formula & symmetry & system & functional & remark & result \\
\hline
ordered Ba$_{0.5}$Sr$_{0.5}$PdGe$_{3}$ & Amm2 & - & SCAN+rVV10 & - & DOS within ~0.4 eV of E$_{F}$ 0.325 states/eV per atom; formation energy referenced to the I4mm phases of BaPdGe$_{3}$ and SrPdGe$_{3}$ 2.304 meV atom⁻¹ \\
Al$_{6}$Ga$_{4}$TaZr & I$\bar{4}$2m & - & vdW-DF-cx & doubtful: it includes the strain energy of another functional's geometry & enthalpy of formation -0.19 eV atom⁻¹ \\
ordered In$_{0.5}$Al$_{0.5}$P$_{0.25}$As$_{0.75}$ & Pmm2 & - & r2SCAN & - & enthalpy of formation -0.51 eV atom⁻¹ \\
Cl$_{6}$GaGeRb & P312 & - & SCAN+rVV10 & - & atomic volume 29.4 Å³/atom \\
BaMnSO & P21/m & +2% biaxial strain in the (010) plane, other dimensions held & PBEsol & doubtful: it relaxed to a cell whose proportions differ from the given one's by over 8% & net magnetic moment μ 0.00 μ_B/atom \\
BaF$_{6}$Mo & R$\bar{3}$m & - & MACE-MPA-0 (machine-learned potential) & - & lowest ω$_{opt}$(Γ) (< 0 if imaginary) 39.14 1/cm \\
AuPdSn$_{2}$ & P$\bar{3}$m1 & - & HSE06 & doubtful: it includes the strain energy of another functional's geometry & enthalpy of formation -0.40 eV atom⁻¹ \\
BiTiZn & I4/mmm & - & r²SCAN+D3(BJ)+SOC & - & DOS within ~0.2 eV of E$_{F}$ 0.573 states/eV per atom \\